First-principles data

crystal	space group	method	calculated lowest direct bandgap [eV]
MoNbCrO6	C2/c, monoclinic	HSE06	1.13